Computed values

ordered InTe0.5S0.5 in Pmn21, No. 31, +2% uniaxial strain along [001] / PET-OMat-S (machine-learned potential) / volume per atom 31 Å3/atom
Ga5P4As in Imm2 / r2SCAN / calculated density 4.388 g/cm^3 / avg. NN distance rNN 2.367 Å / lattice parameter a 3.886 Å / lattice constant b 19.42 Å / lattice parameter c 5.489 Å / ⟨d⟩ from the Ga site to its 4 NNs 2.379 Å
TiAs2O6F2 in P-3, No. 147 / r2SCAN+D3(BJ) / calculated min. direct gap 3.757 eV
NaLiAgBi in F-43m / PBEsol+D3(BJ) / D(E) averaged from about 0.2 eV below to about 0.2 eV above EF 0.035 states/eV per atom